Calculations on the band of the scissor of SiH2 bonded to Cl and Ge (one mode per cell) at the reacting site after the step SiH2Cl2(g) → SiH2Cl* + Cl* (at neighbouring atoms of two dimers in one row (bare Ge and bare Ge)) on Si(001)-(2×1):H surface (termination intact outside the sites involved) (A_cell = 2.4 nm²) with rev-vdW-DF2 (remark: not checked against measurements; the product may have lower forms) yield an infrared intensity (per cell, field normal to the surface) of 9.0 km/mol.
Calculations on the band of the bend of OH bonded to Si (the 2nd highest in wavenumber of 3 such; one mode per cell) at the reacting site after the step O-H* + SiMe2(NMe2)2 → O-SiMe(NMe2)2* + CH4 on low-cristobalite SiO2(101) (single-silanol coverage: 4.9 nm⁻²) (A_cell = 1.6 nm²) with r2SCAN+rVV10 (remark: not checked against measurements; the product may have lower forms) yield an infrared intensity (per cell, field normal to the surface) of 24 km/mol.
Calculations on the band of the bend of NH bonded to two Si (the lower in wavenumber of 2 such; one mode per cell) at the reacting site before the step N-H* + SiMe3Cl → N-SiMe2Cl* + CH4 on NH2/NH-terminated β-Si3N4(0001) (6.0 NH2 nm⁻², 6.0 NH nm⁻²) (A_cell = 1.5 nm²) with DFT (PBEsol) (remark: not checked against measurements; less sure, as it couples to atoms that were held; rough, from few k-points) yield an infrared intensity (per cell, summed over both in-plane directions) of 32 km/mol.